1. Cu Σ11(113) GB with one vacancy at the open site and one at the compressed site: PET-MAD (a learned potential) grain boundary segregation energy per defect -1.19 eV, grain-boundary energy γGB 0.344 J m⁻², excess volume 0.150 Å
2. Ru (10-12) GB with V_Ru (tight site): PET-MAD (a learned potential) grain boundary segregation energy per defect -1.44 eV, grain-boundary energy γGB 1.50 J m⁻², excess volume 0.305 Å
3. a Σ3(112) grain boundary in Cu with C in hole 1 and C in hole 2: r2SCAN grain boundary segregation energy per defect -0.197 eV, grain-boundary energy γGB 0.275 J m⁻², excess volume 0.642 Å
4. (10-15) GB in Ru with interstitial O at site 2 and with C and O substituting for Ru at the expanded and compressed sites, respectively: PET-MAD (a learned potential) grain boundary segregation energy per defect -0.761 eV, grain-boundary energy γGB 0.571 J m⁻², excess volume 0.810 Å
5. a Σ11(332) grain boundary in Mo, second form, with S in hole 1: r2SCAN (on a learned potential's structure, coarse mesh) grain boundary segregation energy per defect -3.51 eV, grain-boundary energy γGB 1.38 J m⁻²
6. Ru(10-11) GB with O_i at site 1 and O_Ru at the large-volume site: PET-MAD (a learned potential) grain boundary segregation energy per defect -1.44 eV, grain-boundary energy γGB -3.10 J m⁻², excess volume 1.40 Å
7. Σ13(134) grain boundary in Mo with O in hole 2 and O in hole 3 and O for its roomy atom: PET-MAD (a learned potential) grain boundary segregation energy per defect -2.28 eV, excess volume 1.21 Å
8. Σ13(320) boundary of Cu with S segregated to both interstitial position 1 and the spacious substitutional site: r2SCAN grain boundary segregation energy per defect -1.10 eV, excess volume 1.84 Å
9. Σ9(114) grain boundary in Co (structure 2) with C at interstitial sites 1 and 3: r2SCAN grain boundary segregation energy per defect -0.797 eV, grain-boundary energy γGB 0.193 J m⁻², excess volume 0.328 Å, specific resistance 0.9262 fΩ m²
10. (10-11) ruthenium grain boundary with boron atoms occupying interstices 2 and 3: PET-MAD (a learned potential) grain boundary segregation energy per defect -1.05 eV, excess volume 1.02 Å
11. a Σ5(310) grain boundary in Co with its roomy atom taken out and its tight atom taken out: PET-MAD (a learned potential) grain boundary segregation energy per defect -1.67 eV, grain-boundary energy γGB 1.78 J m⁻², excess volume 0.0777 Å
12. a (10-13) grain boundary in Ru, second form, with S for its roomy atom and S for its tight atom: PET-MAD (a learned potential) grain boundary segregation energy per defect -0.827 eV, grain-boundary energy γGB -0.273 J m⁻², excess volume 1.29 Å
13. a (20-23) grain boundary in Ru with S in hole 3 and C for its roomy atom: PET-MAD (a learned potential) grain boundary segregation energy per defect -0.477 eV, grain-boundary energy γGB 1.02 J m⁻², excess volume 0.911 Å
14. Σ19(116) grain boundary in Mo with its roomy atom taken out, in a 2-fold cell: PET-MAD (a learned potential) grain boundary segregation energy per defect -0.172 eV, grain-boundary energy γGB 2.53 J m⁻², excess volume 0.449 Å
15. Σ3 (111) twin boundary in iridium with sulfur replacing the host atom at one spacious site per 2 boundary unit cells: PET-MAD (a learned potential) grain boundary segregation energy per defect -1.21 eV, grain-boundary energy γGB -1.41 J m⁻², excess volume 1.19 Å
16. a Σ5(210) grain boundary in Co with O in hole 1: r2SCAN grain boundary segregation energy per defect -0.904 eV, grain-boundary energy γGB 0.38 J m⁻², excess volume 0.643 Å, specific resistance 1.024 fΩ m²
17. Σ = 3 (112) boundary in molybdenum with B_Mo at the site of small free volume: PET-MAD (a learned potential) grain boundary segregation energy per defect -1.35 eV, grain-boundary energy γGB -1.19 J m⁻², excess volume 0.506 Å
18. a Σ9(221) grain boundary in Cu with C in hole 1 and C in hole 3 and O for its roomy atom, in a 2-fold cell: r2SCAN (relaxing) grain boundary segregation energy per defect -0.815 eV, grain-boundary energy γGB -0.163 J m⁻², excess volume 0.762 Å, specific resistance 0.7875 fΩ m²
19. a Σ5(210) grain boundary in Co with H in hole 2 and H in hole 3 and P for its tight atom: r2SCAN grain boundary segregation energy per defect -0.603 eV, grain-boundary energy γGB -0.672 J m⁻², excess volume 0.901 Å, specific resistance 1.390 fΩ m²
20. Σ3 (111) twin boundary in iridium with phosphorus replacing the host atom at one spacious site per 2 boundary unit cells: PET-MAD (a learned potential) grain boundary segregation energy per defect -0.601 eV, excess volume 1.11 Å
21. a (10-11) grain boundary in Ru with C in hole 1, in a 3-fold cell: PET-MAD (a learned potential) grain boundary segregation energy per defect -0.316 eV, grain-boundary energy γGB 0.27 J m⁻², excess volume 0.175 Å
22. Mo Σ5(310) GB with two C interstitials (sites 1 and 2) and one substitutional C (tight site): PET-MAD (a learned potential) grain boundary segregation energy per defect -1.12 eV, excess volume 1.29 Å
23. Σ17(223) grain boundary in Cu with Si at interstitial sites 1 and 2: r2SCAN grain boundary segregation energy per defect -0.0566 eV, grain-boundary energy γGB 0.651 J m⁻², excess volume 1.02 Å, specific resistance 0.3773 fΩ m²
24. Mo Σ3(112) GB with interstitial N at site 1: r2SCAN grain boundary segregation energy per defect -1.68 eV, grain-boundary energy γGB -1.56 J m⁻², excess volume 0.513 Å, specific resistance 1.063 fΩ m²